Calculated properties

Crystal	Space group	Case	Method	Remark	Result
YCuSe$_{2}$	P2/m	-	DFT (r2SCAN)	-	mean bond length at the Cu site for 4-fold coordination 2.459 Å
Co$_{4}$PdAl$_{5}$(1 0 1)	P4/mmm	5.5 Å thin film	LDA+SOC	doubtful: it includes the strain energy of another functional's geometry	surface energy γ 2.98 J/m2
orthorhombic GdTiO$_{3}$(0 0 1)	-	5.3 Å thin film	DFT (r2SCAN)	-	largest atomic spin magnetic moment 6.827 μB
kesterite-type Cu$_{2}$ZnGeTe$_{4}$	-	platinum incorporated on the copper sublattice (site 2 of 2), 1-in-8 replacement	hybrid DFT (HSE06)	doubtful: it includes the strain energy of another functional's geometry	energy of substitution 0.78 eV
Ag$_{4}$CuAl$_{3}$	P2/m	-	DFT (PBEsol)	-	DOS within ~0.2 eV of E$_{F}$ 0.247 states/eV per atom
Ba$_{2}$CuP$_{2}$O$_{8}$	-	(001) surface slab, with a thickness of about 13 Å	hybrid DFT (HSE06)	not the ground state	conduction band minimum below the vacuum level 3.04 eV
RbMnI$_{3}$	P6$_{3}$/mmc	copper incorporated on the manganese sublattice, 1-in-6 replacement	PET-OMat-S (machine-learned potential)	-	energy of substitution 1.15 eV
CaZrV2O8	I-4m2	(100) surface, 7.0 Å film	GW (G₀W₀@r²SCAN)	-	computed minimum direct band gap 5.690 eV